{"compound": "HCl attack in aqueous solution that breaks the Si–Si bond of the silicon model compound SiH3-SiH3", "system": "explicit solvation by 3 extra waters, 1 molar etchant in preassociated form, direct channel, not via an adduct", "method": "PBE0-D3(BJ)/SMD//B3LYP-D4", "remark": "this method missed its lab check; a structure keeps a stray imaginary mode", "Gibbs free energy of the product complex relative to the separated reactants at 25 °C [kJ/mol]": -18.9}